Q: What does LDA give for Co₄Sc₃LaGe₂Si₂ (#107) (-2% biaxial strain in the (001) plane)?
A: The mean density of states in a window of roughly ±0.4 eV centred on E_F is 0.690 states/eV per atom.